crystal, case, functional, remark, "log10 of the net rate per site in s⁻¹ at 250 °C, ignoring competing reactions", "log10 of the net rate per site in s⁻¹ at 400 °C, ignoring competing reactions", "log10 of the net rate per site in s⁻¹ at 550 °C, ignoring competing reactions"
OH-terminated amorphous Al2O3 (7.2 OH nm⁻²), "reaction O-H* + MoOF4 → O-MoOF3* + HF at a full inhibitor layer of acetylacetone (enol) (bound by Hacac + OH* → C5H7O2* + H2O; 3.6 per nm²), less one molecule per cell,, cell footprint 1.11 nm², gas pressure set to 10 Pa", transition-state theory on optB88-vdW//r²SCAN+rVV10, "not checked against measurements; from a constrained structure, not a true saddle; one patch of a glass that a learned potential made; the slab has a lower form; the top may be a constrained point on the way into the layer; with estimated vibrations", 3.6, 2.6, 2.0
OH-terminated amorphous TiO2 (4.1 OH nm⁻²), "reaction O-[C4H12NSi]* + MoCl5 → O-MoCl4* + [C4H12NSi]Cl* at a full inhibitor layer of bis(dimethylamino)dimethylsilane (bound by SiMe2(NMe2)2 + H* → SiC4H12N* + C2H7N; 2.0 per nm²), cell footprint 1.46 nm², gas pressure set to 10 Pa", transition-state theory on HSE06-D3(BJ)//r²SCAN+rVV10, "not checked against measurements; its electronic state is in doubt; one patch of a glass that a learned potential made; the adsorbed precursor is ionized, so this holds only at about one per cell; the product can fall back, so it assumes a further step that takes 1 s; with estimated vibrations", -3.7, -6.0, -7.5